DFT results

| Compound | Symmetry | Theory | Result |
|---|---|---|---|
| rhombohedral CeNi(BO3)2 | R-3, #148 | r2SCAN+U | electric field gradient (EFG) Vzz at nickel nuclei -0.114 ×10²¹ V/m²; asymmetry parameter of the electric field gradient at Ni 0.03; Ni quadrupolar coupling constant CQ (absolute value) 0.445 MHz; max. NQR freq. (Ni) 0.223 MHz; electric field gradient (EFG) Vzz at boron nuclei 2.71 ×10²¹ V/m²; asymmetry parameter of the electric field gradient at B 0.00 |
| monoclinic Cs6Au3I2Br | C2/m, #12 | r2SCAN+rVV10 | formation enthalpy -1.02 eV atom⁻¹ |
| tetragonal Cs4HTeCl | I4mm, #107 | HSE06 hybrid DFT | computed minimum direct energy gap 2.75 eV; computed E_gap with SO coupling 2.52 eV; computed min. direct gap (incl. SOC) 2.52 eV |
| triclinic C20H16CoN6O10 | P-1, #2 | r2SCAN+rVV10 | electron density-of-states effective mass 10 m_0; effective DOS Nc (T = 300 K) 7.9e+20 per cm³; energy distance to the next-lowest conduction band with the same spin orientation 0.07 eV; E_CBM(opposite spin) − E_CBM 0.14 eV; valence band DOS mass 11 m_0; effective density of states for holes at T = 300 K 9e+20 per cm³ |
| hexagonal Mg3PtGa3Si2 | P-62m, #189 | r2SCAN meta-GGA | Ga quadrupolar coupling constant CQ (absolute value) 11.7 MHz; max. NQR freq. (Ga) 6.54 MHz; electric field gradient (EFG) Vzz at silicon nuclei -1.70 ×10²¹ V/m²; asymmetry parameter of the electric field gradient at Si 0.00 |
| monoclinic ReNClF5 | P21/m, #11 | r2SCAN+rVV10 shifted to the HSE06 gap | n(0) 1.94; high-frequency dielectric constant 3.77; index of refraction at 589 nm 2.03; long-wavelength Δn 0.755; birefringence (λ = 589 nm) 0.892; optical absorption edge at 1 μm⁻¹ (direct transitions only) 3.26 eV |
| MgCo5(P2O7)4 | P-1 | r2SCAN+U shifted to the HSE06 gap | n(589 nm) nearly ⊥ ab 1.82; refractive index at 589 nm in a direction 7° from the b axis 1.99; RI at 589 nm (almost normal to the bc plane) 2.18 |
| monoclinic Sc2O2IBr | C2/m, #12 | r2SCAN+rVV10 | mean Bader effective charge QB of Sc 2.03 e; mean Bader effective charge QB of O -1.36 e; mean Bader effective charge QB of I -0.66 e; mean Bader effective charge QB of Br -0.70 e |